Q: What does r2SCAN on HSE06 geometries give for a Cr substitutional (Cr_Ge) in Ge (germanium) (at the measured lattice, charge -1, spin 3/2, about C3v symmetry, nucleus: Ge with 4 Ge at 2.45 to 2.46 Å, 3.97 Å from the atom with the most spin, mean of 6 alike) (remark: may be spin-contaminated; sensitive to the k-mesh)?
A: The N↑ − N↓ in the atom's Voronoi cell is -0.011 electrons.

Q: What does LDA give for a parallel bilayer of WSi2N4 sliding from AbBcBbA BcCaCcB to AbBcBbA CaAbAaC stacking (under a vertical pressure of 4 GPa, sites lettered from the bottom, anions in capitals) (remark: the same calculation in r2SCAN+rVV10 missed its lab check)?
A: The width of a shear domain wall in the Frenkel–Kontorova model is 4.97 nm.

Q: What does HSE06 on r2SCAN geometries give for the recoil ejection of HfCl2 from the surface of monoclinic HfO2(-111), initially bare, with O replaced by 2 Cl at 5.3 per nm² (HfCl2 incl. shared ligands, outward surface-normal kick, 4 Hf-O, 2 Cl-Hf surface bonds, Hf 5.73 Å below the top atom, 1.31 nm² cell, 0 K) (remark: not checked against measurements; may be of another electronic state than r2SCAN's)?
A: The unrelaxed binding energy of HfCl2 (cost of removal as a neutral unit, all atoms fixed) is 17.88 eV.

Task: estimate the LAK on r2SCAN geometries result for an O atom (bonded to 2 Ga and 1 Zn; 3.60 Å from the defect) at an O vacancy holding two H (charge 0; as two H on metals; the missing O was bonded to 3 Ga; nearest metals Ga at 1.7 Å, Ga at 1.9 Å, Ga at 2.1 Å, Zn at 2.9 Å and Ga at 3.0 Å) in Ga-Zn-O in the amorphous phase (Ga:Zn at. ratio 5:1) (remark: such values missed their lab check; a learned potential made the glass).
Answer: oxygen-17 quadrupolar coupling C_Q 5.21 MHz

Q: What does harmonic transition-state theory on optB88-vdW//rev-vdW-DF2 give for the reaction Ir(MeCp)(cod)* → Ir(cyclo[CCH2CH2CHCHCH2CH2CH])(MeCp)* + H* on Ir(211) precovered with 7.7 O per nm² (1.82 nm² cell, cod: 1,5-cyclooctadiene) (remark: the same calculation in rev-vdW-DF2 missed its lab check on clean surfaces' barriers; may be too fast, as any rise to the separated fragments isn't counted)?
A: The base-10 logarithm of the reaction probability per incident gas molecule at 300 °C, if not blocked by the layer is -7.0.

Q: What does r2SCAN molecular dynamics give for a knocked-on fluorine atom in AlF3 (aluminum fluoride) (α-AlF3, CN = 2 (Al), 176 atoms, 0 K, knock-on ~3° off a bond direction, heading into the bonded neighbour, 3° from the closest bond, θc = 124°, miss distance 0.1 Å to the Al atom 1.8 Å in front, one MD run with 56.3 eV PKA energy) (remark: the pseudopotentials are a few % off in the closest collision)?
A: The excess potential energy over the defect-free crystal at t = 342.76 fs is 15.40 eV.

Q: What does LAK with a full core hole on r2SCAN geometries give for an O atom (neighbours Ga at 1.82 Å (which has 4 O), In at 2.07 Å (5 O), In at 2.19 Å (6 O)) in amorphous mixed oxide of indium, gallium and zinc in the atomic proportions 5:1:3 (pristine, quenched model 5, 1 eV broadening, energies calibrated against the measured ZnO peak) (remark: such values missed their lab check; a learned potential made the glass)?
A: The O K-edge onset energy (σ = 0.25 Mb) is 531.95 eV, the center of mass of the O K-edge XAS spectrum between 528 and 548 eV is 538.83 eV, the energy position of peak 1 of 4 in the O K-edge X-ray absorption near-edge structure is 533.8 eV, the photon energy of O K-edge absorption peak 2 of 4 is 536.9 eV, the O K-edge photoabsorption peak location (no. 3 of 4) is 539.9 eV and the 4th peak energy in O K-XANES (of 4 peaks) is 543.0 eV.

Task: estimate the PBEsol + defect scattering theory result for interstitial N next to a vacancy of Al in CuAl2 (I4/mcm) (remark: not checked against measurements).
Answer: orientationally averaged specific residual resistivity (dilute limit) 14.9 μΩ cm per at.%

Q: What does rev-vdW-DF2 give for the band of the Si-N stretch of NH2 bonded to Hf and Si (the lower in wavenumber of 2 such; 2 modes per cell) at the reacting site before the step N-HfCl2(NH2)* + NH3 → N-HfCl(NH2)2* + HCl (earlier: HfCl4 binds at N-H and loses Cl as HCl, then NH3 replaces the grafted group's Cl with NH2, releasing HCl) on β-Si3N4(0001) with 6.0 NH2 and 6.0 NH per nm² (1.5 nm² cell)?
A: The average length of the bonds undergoing the stretching vibration is 1.783 Å.

Q: What does HSE06 on r2SCAN geometries give for an O atom (neighbours Ga at 1.93 Å (which has 4 O), Zn at 1.99 Å (3 O), Zn at 2.01 Å (4 O), Zn at 2.03 Å (4 O); 2.59 Å from the defect) at an O vacancy holding one H (charge -1; as H on metal; the missing O was bonded to 2 In and 2 Zn; nearest metals Zn at 1.9 Å, In at 2.1 Å, Zn at 2.7 Å, In at 3.0 Å and Ga at 3.2 Å) in amorphous mixed oxide of indium, gallium and zinc in the atomic proportions 1:1:2 (remark: such values missed their lab check; a learned potential made the glass; metals trap two of the electrons, and in HSE06 such forms are almost never as stable as charge +1)?
A: The oxygen-17 quadrupolar coupling C_Q is 2.23 MHz and the EFG tensor asymmetry is 0.51.

Task: estimate the binary-encounter-Bethe (BEB) theory on G0W0 levels//ωB97X-D3(BJ) result for gaseous BiF3 (name: bismuth trifluoride) (remark: not checked against measurements).
Answer: total ionization cross section at an incident electron energy of 15 eV 0.186 Å², total ionization cross section at an incident electron energy of 20 eV 1.54 Å², total ionization cross section at an incident electron energy of 30 eV 3.85 Å², total ionization cross section at an incident electron energy of 50 eV 6.18 Å², total ionization cross section at an incident electron energy of 70 eV 7.07 Å² and total ionization cross section at an incident electron energy of 100 eV 7.39 Å²

Q: What does r2SCAN with HSE06 band edges give for a Fe dopant on a Ti site (Fe_Ti) in rutile titanium dioxide (P4_2/mnm) (remark: less sure for a partly filled d or f shell; the host's gap is unsure; this method missed its lab check)?
A: The (−1/−2) CTL above the VBM is 2.58 eV and the (−1/−2) CTL below the CBM is 0.80 eV.

Q: What does PBEsol on r2SCAN geometries give for dissolved Pd in RhSi (Pnma) (rich limits set by the pure elements or spontaneous vacancies, ignoring other compounds) (remark: the same calculation in r2SCAN missed its lab check; this route is in doubt)?
A: The equilibrium activation energy Q for diffusion via Rh vacancies in the Rh-rich limit, measured from its lowest-energy site is 5.74 eV and the activation energy for Rh-vacancy-mediated diffusion at equilibrium under Si-rich conditions, referenced to the most stable site is 3.97 eV.

Q: What does r²SCAN give for the N–Si complex (N_O–Si_Al) in rhombohedral lanthanum aluminate (charge +4, C1 symmetry, atom: the defect's Si, with 3 O and 1 N as neighbours)?
A: The maximum eigenvalue of the atom's 3×3 on-site Hessian block (all other atoms frozen) is 52.9 eV/Å², the middle eigenvalue of the on-site force-constant matrix with all other atoms held fixed is 50.6 eV/Å² and the smallest eigenvalue of the on-site force-constant matrix with all other atoms held fixed is 44.5 eV/Å².

Q: What does HSE06 on r2SCAN+rVV10 geometries give for Zn/Zr co-substituted wurtzite Al0.75Sc0.25N with cation-site fractions of 2.08% Zn and 2.08% Zr (stress-free, one Al34Sc12ZrZnN48 SQS, homogeneous ferroelectric reversal along the path through the layered-hexagonal nonpolar reference) (remark: not checked against measurements)?
A: The polarization reversal barrier is 112.3 meV per formula unit.

Q: What does ωB97M-V/C-PCM//B3LYP-D4 give for the combined attack of HF and H3O⁺ on a Ti(OH)F2-OTi(OH)3 cluster representing TiO2 with Ti–O bond rupture in aqueous medium (microsolvated by 3 additional H2O, c(preassociated etchant) = 1 mol/L, entering ligand first adds to the metal center) (remark: this method missed its lab check; the metal has fewer neighbors than in many solids, so may react far more easily than its film; the metal may hold too few waters; ωB97M-V's barriers on metals are below measured ones; forms with a further bridge, which can be much lower, were left out)?
A: The Gibbs free energy of activation ΔG‡ at 25 °C for the greatest climb from the reactants or any previously reached minimum is 63.7 kJ mol⁻¹ and the log₁₀(k_TST/s⁻¹) per bond (25 °C, [preassociated etchant] = 1 M) is 1.6.

Task: estimate the r2SCAN ΔSCF on HSE06 geometries result for an O atom (bonded to 2 Si at 1.60 to 1.72 Å with an angle of 138°; 3.4 Å from the defect's centre; 0.1 Å into the amorphous SiO2 from the interface) at interstitial H (charge -1; 2.6 Å into the Si from the interface) in a stack of (110)Si/SiO2 structure (remark: atoms' shifts narrowly missed their lab check; one small model of the interface).
Answer: O 1s binding energy shift with respect to the same atom without the defect -1.20 eV

Q: What does rev-vdW-DF2 give for a single Ta adatom on bare RuAl(110)?
A: The minimum adatom–Ru distance in the ground-state adsorption geometry is 2.31 Å, the Δz from the clean surface's topmost atom, at the most stable binding site is 1.75 Å, the Bader charge at the most stable site is 0.30 e and the Hirshfeld spin moment (absolute value) of the adsorbed atom at its global-minimum adsorption site is 0.00 μ_B.

Task: estimate the ωB97M-V//ωB97X-D3(BJ) result for the homogeneous gas reaction in which Ir(CH2CHCH2)(CO)3 oxidatively adds N2H4 to afford Ir(CH2CHCH2)(NH2)2(CO)3.
Answer: Eckart transmission coefficient for the highest-energy transition state at 100 °C 1.4, Eckart transmission coefficient for the highest-energy transition state at 200 °C 1.2, Eckart transmission coefficient for the highest-energy transition state at 300 °C 1.1 and Eckart transmission coefficient for the highest-energy transition state at 400 °C 1.1

Q: What does PBE0-D3(BJ) on r2SCAN+rVV10 geometries give for the reaction Si-H + HBr → Si-Br + H2 of one molecule with one Si-H bond in silicon-rich amorphous SiN:H containing 13 at.% hydrogen (modeled as Si52N56H16) (at a representative 1.48 Å bond, Si site with 1 H, 2 N and 1 Si, departing H bonded to 1 Si) (remark: the same calculation in r2SCAN+rVV10 missed its lab check on reaction energies; the glass is a bond-switching model)?
A: The reaction energy (relative to the gas-phase molecule and pristine glass, by-product in the gas phase, negative if exothermic) is -0.29 eV.

Task: estimate the HISS result for interstitial H near the interface of GeO2 on Ge(111) (1.2 Å into the amorphous GeO2 from interface 1, bonded to 1 O at charge +1, bonded to 1 O at charge -1, Fermi level at the VBM of Ge, against H2 molecules) (remark: one site in one model; not checked against measurements).
Answer: formation energy (q = +1) -0.29 eV

Q: What does r2SCAN+rVV10 give for the reaction Hf(OCH3)2* + 2 F* → HfF2(OCH3)2(g) at the added Hf atom (originally bonded to 6 F) on HfF4(100) with one added HfF4 unit (surface unit cell of 1.52 nm²) (remark: not checked against measurements)?
A: The desorption energy of the volatile etch product is 2.89 eV.

Task: estimate the HSE06 result for interstitial H near the pseudomorphic Al0.25Ga0.75As/GaAs(001) interface (2.8 Å into the Al0.25Ga0.75As from interface 1, bonded to 1 As + 1 Ga at charge +1, bonded to 1 Al at charge -1) (remark: one site in one model; this method missed its lab check).
Answer: isotropic 75As hyperfine parameter at the most spin-polarized atom in charge state 0 293.1 MHz

Task: estimate the PBEsol on HSE06 geometries result for a Cd dopant on a Ti site (Cd_Ti) in tetragonal strontium titanate (charge -1, spin 1/2, about C1 symmetry, nucleus: Sr with 11 O at 2.45 to 2.96 Å, 2.81 Å from the atom with the most spin) (remark: this charge is never the stable one; some of the distortion may be the host's own; the isotropic part lacks core polarization).
Answer: isotropic HFC of ⁸⁷Sr 2.47 MHz and axial part (A∥ − A_iso)/2 of the ⁸⁷Sr hyperfine interaction -0.15 MHz

Q: What does DD-r2SCAN give for the Sc–vacancy complex (Sc_Si–V_C) in 4H-silicon carbide (hk configuration, C(h) and Si(k) sites, total magnetic moment 1 μ_B for q = 0 and 0 μ_B for q = -1) (remark: the spin is unsure; a lower electronic state was found; such values missed their lab check)?
A: The E(q = 0, Req of q = -1) − E(q = 0, Req of q = 0) is 0.44 eV, the S (q = 0, from the q = -1 geometry) is 8.5, the effective phonon energy at charge 0, 0/-1 configuration coordinate is 46 meV, the E(q = -1, Req of q = 0) − E(q = -1, Req of q = -1) is 0.42 eV, the S (q = -1, from the q = 0 geometry) is 7.8 and the effective phonon energy at charge -1, 0/-1 configuration coordinate is 47 meV.

Task: estimate the r2SCAN+rVV10//rev-vdW-DF2 result for CH3CH2O adsorbed on Mo(110) precovered with 2.3 (Cp) per nm² (1.75 nm² cell) (remark: the same calculation in rev-vdW-DF2 missed its lab check on clean surfaces).
Answer: formation energy taking CH4(g), H2O(g) and H2(g) as reference states 0.07 eV

Q: What does r2SCAN with half a core hole give for an O atom (neighbours Ga at 1.81 Å (which has 4 O), Zn at 2.04 Å (5 O), In at 2.11 Å (6 O)) in amorphous mixed oxide of indium, gallium and zinc in the atomic proportions 1:2:1 (pristine, quenched model 7, 1 eV broadening, energies calibrated against the measured ZnO peak) (remark: such values missed their lab check; a learned potential made the glass)?
A: The O K-edge onset energy (σ = 0.25 Mb) is 531.66 eV, the center of mass of the O K-edge XAS spectrum between 528 and 548 eV is 538.48 eV, the energy position of peak 1 of 3 in the O K-edge X-ray absorption near-edge structure is 533.9 eV, the photon energy of O K-edge absorption peak 2 of 3 is 536.1 eV and the O K-edge photoabsorption peak location (no. 3 of 3) is 538.6 eV.

Task: estimate the r2SCAN-D4/SMD//B3LYP-D4 result for the Si–H oxidation reaction of Si(OH)3-H with the ClO⁻ ion in aqueous solution (with 3 extra water molecules treated explicitly, 1 mol L⁻¹ etchant, oxidation via a multistep mechanism) (remark: this method missed its lab check).
Answer: ΔG of the reactant complex vs. separated reactants (25 °C) -1.2 kJ mol⁻¹, activation free energy from the separated reactants to the first transition state (Si–O bond formation) at 25 °C 29.6 kJ mol⁻¹, G_rel of the intermediate (adduct, 25 °C, separated reactants as reference) 24.4 kJ mol⁻¹, relative Gibbs free energy of transition state 2 vs. separated reactants, H–O bond forming, Si–H and O–Cl bonds breaking, at 25 °C 28.8 kJ mol⁻¹ and product-complex free energy at 25 °C, referenced to the free reactants -426.0 kJ mol⁻¹

Q: What does G0W0@ωB97X-D3(BJ)//ωB97X-D3(BJ) give for gaseous W(PH3) (name: (phosphine)tungsten) (remark: not checked against measurements; a ground state's spin is unsure)?
A: The EB of occupied level 7 (numbered from the HOMO, degenerate levels grouped) is 14.9 eV and the EB of occupied level 8 (numbered from the HOMO, degenerate levels grouped) is 22.1 eV.

Q: What does ωB97M-V/SMD//B3LYP-D4 give for the intermediate formed during Ga–O scission of the Ga2O3 model cluster GaCl2(H2O)-OGa(OH)2(H2O) by aqueous HCl (3 further explicit waters, etchant at 1 mol/L, its parts already together, a path on which the metal first binds the new group; at this point: with the bond whole and a new group other than water on the metal)?
A: The Wiberg bond index of the Ga–O bond to the leaving group is 0.51, the IAO charge on the central Ga atom is 0.91 e and the intrinsic atomic orbital (IAO) charge of the departing oxygen is -0.83 e.

Q: What does PBEsol ΔSCF on r2SCAN+rVV10 geometries give for an N atom (in NH2; bonded to 2 H, and to 2 W of the surface) of the adsorbed product of the step NH3 → NH2* + H* (NH3 dissociates at a bond to H) on W(110), with half a layer of O in threefold hollows (2×1) (coverage 0.88 per nm²) (remark: not checked against measurements; the product may have lower forms)?
A: The EB(N 1s) + Φ(adsorbate-free surface) − EB(N 1s of N bonded to 3 H in gas-phase NH3) is -2.07 eV.

Q: What does ωB97M-V/SMD//B3LYP-D4 give for the breaking of the silicon-silicon bond in Si(SiH3)2(OH)-SiH3 (a molecular model of silicon) by the OH⁻ ion in water (plus 2 explicit H2O, etchant conc. 1 M, proceeding associatively) (remark: this method missed its lab check)?
A: The Gibbs free energy of activation ΔG‡ at 25 °C for the greatest climb from the reactants or any previously reached minimum is 54.5 kJ mol⁻¹, the log10 k (Eyring, per bond, k in s⁻¹, 25 °C, 1 M etchant) is 3.2 and the log10 of the bimolecular Eyring rate constant per bond (L mol⁻¹ s⁻¹, 25 °C, dilute limit) is 8.4.